Calculated properties

Formula; Symmetry; Functional; Heat of formation [eV atom⁻¹]
fergusonite LaNbO4; C2/c; r2SCAN; -3.49